Calculated properties

We ran DFT (PBEsol) on TaN (space group I41md) (+2% biaxial strain in the (001) plane) (remark: doubtful) and found that its effective mass of electrons is 0.30 m0.
We ran PBE+D3(BJ) on ordered GaTe<sub>0.5</sub>Se<sub>0.5</sub> (space group R3m) (remark: without LO-TO splitting) and found that its maximum zone-center phonon frequency (no LO-TO splitting) is 288 1/cm.
We ran DFT (PBE) on Cu<sub>4</sub>VO<sub>4</sub> (space group I-4) and found that its N(E) within ~0.2 eV of E<sub>F</sub> is 0.527 states/eV per atom.
We ran DFT (PBEsol) on a sheet of VS2 and found that its N(E) within ~0.2 eV of E<sub>F</sub> is 0.434 states/eV per atom, its spin polarization near E<sub>F</sub> is -11.05 % and its largest single-site spin moment (m<sub>max</sub>) is 0.994 μ_B.